hexagonal Ta₆NiAs₂ (No. 189) by vdW-DF2 (remark: doubtful: it includes the strain energy of another functional's geometry) → heat of formation 0.03 eV/atom
CeLuK2F8 (P4/mmm) by GGA-PBEsol → maximum local spin moment 0.931 μB
V3NbAl2N2 (P3m1) by GGA-PBEsol → calculated VBM–CBM gap 0.00 eV
tetragonal CrNi₂AuN (No. 123) by PET-OMat-S (machine-learned potential) (remark: not the ground state) → softest optical mode frequency at q = 0 (negative if unstable) 119.5 cm^-1